Simulation summary

When ScInAl2O6 (space group P-3m1) (at 6 GPa) is calculated with DFT-PBEsol, the lowest ω_opt(Γ) (< 0 if imaginary) is 112.7 1/cm and the average high-frequency dielectric constant is 3.987.
We ran SevenNet-l3i5+D3(BJ) (machine-learned potential) on InGa3AlN5 (space group Cm) and found that its lowest ω_opt(Γ) (< 0 if imaginary) is 107.6 1/cm.
We ran MACE-MPA-0 (machine-learned potential) on HfNbTi2O8 (space group P2) and found that its lowest ω_opt(Γ) (< 0 if imaginary) is 67.51 1/cm.
We ran GFN1-xTB (tight binding) on wurtzite InN (+3% biaxial strain in the (10-10) plane, other dimensions held) and found that its lowest ω_opt(Γ) (< 0 if imaginary) is 70.00 1/cm.
We ran DFT-r2SCAN on Ag3In (space group P-3m1) (-2.4% biaxial strain in the (0001) plane) and found that its lowest ω_opt(Γ) (< 0 if imaginary) is 43.45 1/cm.
We ran SevenNet-0 (machine-learned potential) on ordered HgS0.5Se0.5 (space group P3m1) (-3% biaxial strain in the (0001) plane, other dimensions held) and found that its lowest ω_opt(Γ) (< 0 if imaginary) is 10.23 1/cm.
We ran PBE+D3(BJ) on BiAsSe2Te (space group R3m) and found that its lowest ω_opt(Γ) (< 0 if imaginary) is 53.44 1/cm.
When Bi2O3 (space group Fd-3m) is calculated with CHGNet 0.3.0+D3(BJ) (machine-learned potential), the lowest ω_opt(Γ) (< 0 if imaginary) is 57.37 1/cm.
When Ag3Zn3AlSn (space group Pm) is calculated with SevenNet-0 (machine-learned potential), the lowest ω_opt(Γ) (< 0 if imaginary) is 35.67 1/cm.
When Ba2MnCoO6 (space group P4/mmm) is calculated with SevenNet-0 (machine-learned potential), the lowest ω_opt(Γ) (< 0 if imaginary) is -106.3 1/cm.
We ran SevenNet-l3i5 (machine-learned potential) on Al3As2Sb (space group P3m1) (on the lattice of Ga3As2Sb) and found that its lowest ω_opt(Γ) (< 0 if imaginary) is 56.25 1/cm.
When SnWO5 (space group Pmn21) is calculated with PET-OMat-S (machine-learned potential) (remark: doubtful), the lowest ω_opt(Γ) (< 0 if imaginary) is -29.67 1/cm.
When ScAl3C3 (space group P63/mmc) (+0.75% biaxial strain in the (0001) plane) is calculated with DFT-PBEsol, the lowest ω_opt(Γ) (< 0 if imaginary) is 56.26 1/cm.
When trigonal Se (space group P3121) is calculated with DFT-PBEsol (remark: doubtful: it relaxed to a cell whose proportions differ from the given one's by over 8%), the lowest ω_opt(Γ) (< 0 if imaginary) is 127.4 1/cm.
We ran MACE-MPA-0 (machine-learned potential) on Cd7S5Se2 (space group R3m) and found that its lowest ω_opt(Γ) (< 0 if imaginary) is 19.46 1/cm.
When Ca4BiAs (space group I4mm) is calculated with PET-OMAD-S (machine-learned potential), the lowest ω_opt(Γ) (< 0 if imaginary) is 68.64 1/cm.
We ran DFT-r2SCAN on TlSe-type TlInSe2 and found that its lowest ω_opt(Γ) (< 0 if imaginary) is 13.79 1/cm.
When InGa2As3 (space group Imm2) is calculated with rev-vdW-DF2 (remark: doubtful: the pseudopotential, basis or grid may have caused an error), the lowest ω_opt(Γ) (< 0 if imaginary) is 69.74 1/cm.
We ran DFT-PBE on TiO2 (space group P42/nmc) (remark: doubtful) and found that its lowest ω_opt(Γ) (< 0 if imaginary) is -49.19 1/cm.
When MgSnN2 (space group P3m1) is calculated with PBE+D3(BJ), the lowest ω_opt(Γ) (< 0 if imaginary) is 122.8 1/cm.
We ran PET-OMat-S (machine-learned potential) on AuCu2In3 (space group P-3m1) and found that its lowest ω_opt(Γ) (< 0 if imaginary) is 32.73 1/cm.
When dhcp Al (space group P63/mmc) is calculated with MEAM (force field), the lowest ω_opt(Γ) (< 0 if imaginary) is 93.13 1/cm.
We ran DFT-PBEsol on 3C-SiC (space group F-43m) (+1% biaxial strain in the (111) plane, other dimensions held) and found that its lowest ω_opt(Γ) (< 0 if imaginary) is 765.0 1/cm.
When hafnon (HfSiO4) (+3.6% uniaxial strain along [100]) is calculated with PET-MAD-S 1.6 (machine-learned potential), the lowest ω_opt(Γ) (< 0 if imaginary) is 148.7 1/cm.